Calculated properties

- Pb4C2SiGe (Pm), 2 + 2 superlattice: optB88-vdW calculated band gap 0.00 eV
- Zr4C2SeS (P-3m1), 2 + 2 superlattice: LDA (VWN) calculated band gap 0.00 eV
- Co2NiPdSi3Ge (#6), 1 + 1 superlattice: PBEsol calculated band gap 0.00 eV
- MnFeCo intermetallic (#107): rVV10 (remark: doubtful) calculated band gap 0.00 eV
- indium gallium arsenide (InGaAs2) (#26): PBEsol calculated band gap 0.00 eV; vs measured: Ga0.5In0.5As (alloy, F-43m): band gap 0.72 eV (polycrystal, 300 K, direct, n = 5e16 to 2.5e18 cm-3, photoconductivity)
- zinc cadmium mercury sulfide (ZnCdHg2S4) (#156), 1 + 1 superlattice: HSE03 calculated band gap 1.16 eV
- NaAgO (Pmmm), 1 + 1 superlattice: TPSS calculated band gap 0.00 eV
- PtSe2 (platinum diselenide), nanosheet, two layers, parallel, Se over Pt: PBE+rVV10L calculated band gap 0.61 eV
- PtO2 (platinum dioxide), nanosheet, two layers, parallel, O over O: rSCAN calculated band gap 1.82 eV
- cesium potassium tin phosphide (CsKSn2P2) (#156), 1 + 1 superlattice: LAK calculated band gap 1.04 eV
- barium strontium chloride (BaSrCl4) (#123), 1 + 1 superlattice: GW (G0W0 from PBE) calculated band gap 7.38 eV
- tantalum niobium vanadium nitride (Ta4NbVN6) (#174), 1 + 1 superlattice: PBE calculated band gap 0.00 eV